free-standing (001) slab of monoclinic (P21/c) Hf0.5Zr0.5O2 with 6 cation layers, Hf and Zr occupying alternate planes, 2×1 surface unit cell, adsorbate-free by r2SCAN+rVV10 (remark: not checked against measurements) => cation layer 1–2 spacing (numbering from the higher-E_vac side) 2.565 Å, cation layer 2–3 spacing (numbering from the higher-E_vac side) 2.640 Å, cation layer 3–4 spacing (numbering from the higher-E_vac side) 2.637 Å, cation layer 4–5 spacing (numbering from the higher-E_vac side) 2.640 Å, cation layer 5–6 spacing (numbering from the higher-E_vac side) 2.647 Å
free-standing ZrO2 slab (parent phase: polar orthorhombic Pca21, orientation: (001), cation layers: 6), polar axis along c, 2 H2O adsorbed on each surface and 1 H⁺ transferred from the positive to the negative surface per 27 Å² cell by r2SCAN+rVV10 (remark: not checked against measurements) => d_1,2 (cation layers numbered from the P+ surface) 2.536 Å, d_2,3 (cation layers numbered from the P+ surface) 2.528 Å, d_3,4 (cation layers numbered from the P+ surface) 2.535 Å, d_4,5 (cation layers numbered from the P+ surface) 2.544 Å, d_5,6 (cation layers numbered from the P+ surface) 2.526 Å
free-standing (111) slab of monoclinic (P21/c) HfO2 with 5 cation layers, surface oxygen replaced by fluorine (2 F per O), 1 O exchanged per side per 49 Å² by r2SCAN+rVV10 (remark: not checked against measurements) => cation layer 1–2 spacing (surface layer = 1, avg. of both sides) 2.814 Å, cation layer 2–3 spacing (surface layer = 1, avg. of both sides) 2.812 Å